DFT results

1. tetragonal ZrTaIr<sub>2</sub> (space group P4/mmm), Ir<sub>Zr</sub><sup>0</sup>, vs. pure elements, 32 atoms/cell: HSE06 hybrid DFT (remark: doubtful: it includes the strain energy of another functional's geometry) ΔE<sub>f</sub> 0.43 eV
2. orthorhombic Ga<sub>7</sub>As<sub>5</sub>Sb<sub>2</sub> (space group Imm2), V<sub>As</sub><sup>0</sup> (site 1 of 3), vs. pure elements, 28 atoms/cell: HSE06 hybrid DFT (remark: doubtful: it includes the strain energy of another functional's geometry) ΔE<sub>f</sub> 3.49 eV
3. trigonal MnPdP (space group P31m), V<sub>P</sub><sup>0</sup> (3-fold site), vs. pure elements, 27 atoms/cell: DFT (PBEsol) ΔE<sub>f</sub> 2.50 eV
4. cubic SrFeO<sub>3</sub>, O<sub>i</sub><sup>0</sup>, vs. pure elements, 35 atoms/cell: HSE06 hybrid DFT (remark: doubtful: it includes the strain energy of another functional's geometry) ΔE<sub>f</sub> 2.24 eV
5. tetragonal SrRhIrGe<sub>2</sub> (space group I-4m2), Ge<sub>Rh</sub><sup>0</sup>, vs. pure elements, 25 atoms/cell: rev-vdW-DF2 (remark: doubtful: it includes the strain energy of another functional's geometry) ΔE<sub>f</sub> 2.39 eV
6. triclinic Zr<sub>4</sub>CN<sub>3</sub> (space group P-1), C<sub>N</sub><sup>0</sup> (site 3 of 3), vs. pure elements, 32 atoms/cell: r2SCAN+D3(BJ)-ATM (remark: doubtful: it includes the strain energy of another functional's geometry) ΔE<sub>f</sub> 1.52 eV
7. Nb5Ge2Sb (space group I4/mcm), neutral Sb-on-Nb antisite (11-fold site), 32-atom cell, from the pure elements: PET-OMat-S (machine-learned potential) ΔE<sub>f</sub> 2.44 eV
8. Sr2HgP2 (space group Cmc21), neutral Sr vacancy (5-fold site), 30-atom cell, from the pure elements: PET-MAD-S 1.6+D3(BJ) (machine-learned potential) ΔE<sub>f</sub> 4.50 eV